Simulation summary

With PBEsol, we obtain for monoclinic Si3Se4 (C2/m) a formation enthalpy of -0.14 eV per atom. With PET-OMAD-S (machine-learned potential), we obtain for orthorhombic NbTa2MoC4 (Pmmm) a mean atomic volume of 10.8 A^3/atom. Calculations on tetragonal AlGaAu2Se4 (I-42m) with B1WC yield a calculated lowest direct band-gap energy E_dir of 0.302 eV. Calculations on monoclinic Ge4S7O (Cm) with LDA yield a m_e* of 0.40 m_e. Calculations on hexagonal AlNaAsH (P6_3mc) with PET-OMat-S (machine-learned potential) yield a formation enthalpy of -0.43 eV per atom. With r2SCAN, we obtain for rhombohedral SrLi4Sb2 (R-3m) a lowest optical phonon frequency at Γ (imaginary shown as negative) of 66.67 cm⁻¹. Calculations on rhombohedral AuCsBr6 (R-3) with PBEsol (remark: doubtful) yield a m_e* of 1.35 m_e. Calculations on SnHg2Zn2Te5 (R3m) with PET-MAD-S 1.6 (machine-learned potential) yield a lowest optical phonon frequency at Γ (imaginary shown as negative) of 17.90 cm⁻¹. Calculations on Ba2MgIn3 (Cm) (+1.5% biaxial strain in the (001) plane, other dimensions held) with r2SCAN+SOC yield a density of electronic states g(E) within roughly 0.2 eV on either side of the Fermi level of 0.491 states/eV per atom. Calculations on tetragonal SbTaO4 (I4_1/a) with HISS yield a calculated band gap of 3.93 eV. Measurements on SbTaO4 (phase not stated) find a band gap of 3.7 eV (powder). Calculations on trigonal BiSrKBr6 (P312) with PBEsol yield a mean atomic volume of 38.6 A^3/atom. Calculations on rhombohedral Ga4BAs5 (R3m) with r2SCAN yield a lattice parameter a of 3.894 Å, a unit cell dimension c of 47.86 Å, a volumetric mass density of 5.265 g/cc, a mean nearest-neighbor separation of 2.335 Å, a d_min(Ga–first shell) of 2.410 Å and a distance from Ga to its farthest first-shell neighbor of 2.450 Å.